First-principles data

formula	symmetry	case	theory	remark	result
VRbBr₆	F4̄3m, No. 216	-	GGA-PBEsol	without LO-TO splitting	top optical phonon 214 cm⁻¹
C₁₈H₁₆S₂	P2₁/c, No. 14	at 4.5 gigapascals	r2SCAN+D3(BJ)	without LO-TO splitting	top optical phonon 3258 cm⁻¹
Ba3C	Cmme	-	r2SCAN+D3(BJ)	-	density of states within about 0.2 eV of the Fermi level 1.317 states/eV per atom
RhNb	Pmma, No. 51	-	AM05	doubtful: it includes the strain energy of another functional's geometry	energy of formation -0.39 eV per atom
C8H8Cl4	P21/c	-	r2SCAN+D3(BJ)	-	hole mass (harmonic mean over directions) 1.770 m_e
Bi₂InTe₄	R3m, No. 160	R3m ordering, 10% unlike pairs	rev-vdW-DF2	-	energy relative to the R-3m order with 40% unlike pairs 15.76 meV/atom
HgLi₂SiSSe₃	Cm, No. 8	-	PET-MAD-S 1.6 (machine-learned potential)	-	energy of formation -0.89 eV per atom
PtRh₃V₂	Cmmm, No. 65	applied [010]–[001] shear of +1.5%	r²SCAN	-	computed band gap 0.00 eV
Zr6SiSb2	P-62m	-	GGA-PBEsol	-	bulk modulus 126 GPa
Ti₃ZrB₂	P1̄, No. 2	under biaxial strain of -0.75% in the (100) plane	GGA-PBEsol	-	volume 13.5 Å³ per atom
ZnCdTe₂	Amm2, No. 38	-	SevenNet-0 (machine-learned potential)	-	volume 28.4 Å³ per atom
CuAg₂AsSe₄	Aem2, No. 39	-	PET-MAD-S 1.6 (machine-learned potential)	-	shear modulus (Hill average) 10.41 GPa; Young's modulus (Hill average) 29.06 GPa; highest zone-centre vibration of the computed cell 237.2 cm⁻¹; energy relative to the I-4 order 51.00 meV/atom; Poisson's ratio (Hill average) 0.396; longitudinal speed of sound in a polycrystal 3.248 km/s